First-principles data

ordered Pb2SnSe2.5Te0.5 (No. 156), P = 2 GPa by optB88-vdW → mean atomic volume 29.7 Å³ per atom
Ga4N3P (No. 160) by r2SCAN → mean atomic volume 13.4 Å³ per atom
C6HF2N3O6 (C2), at 1.5 GPa by rVV10 (remark: doubtful) → reciprocal of the direction-averaged inverse hole effective mass 3.242 m_0
Li4Sc3InTe8 (C2/m) by r2SCAN (remark: doubtful: the gap is so narrow that the bands may be inverted) → reciprocal of the direction-averaged inverse hole effective mass 0.332 m_0